optPBE-vdW run on Cd2Hg3STe4 (Cm), (010) surface, 6.8 Å film finished: ionization potential (IP) = 5.32 eV
r²SCAN+SOC run on Ga1 In2 P1 Sb2 (I-4m2, #119), (100) face, 10.9 Å film finished: ionization potential (IP) = 4.68 eV
HSE06 run on Li4SeO5 (C2/c), (001) surface, 7.8 Å film finished: ionization potential (IP) = 6.60 eV
r2SCAN run on Cl4 Cs2 F2 Mn1 (I4/mmm, #139), (100) face, 10.3 Å film finished: ionization potential (IP) = 6.78 eV
HISS run on Cu1 S1 Sc1 Se1 (C2/m, #12), (100) face, 12.4 Å film finished: ionization potential (IP) = 5.53 eV
r2SCAN run on Cd1 K1 Sn1 Te4 Tl1 (I222, #23), (010) face, 16.8 Å film finished: ionization potential (IP) = 5.76 eV
MS-PBEl run on At3 Cs1 K2 (P-3m1, #164), (11-20) face, 10.4 Å film finished: ionization potential (IP) = 5.12 eV
PBEsol run on Cd2Zn3Se5 (R3m), (11-20) surface, 8.2 Å film finished: ionization potential (IP) = 5.72 eV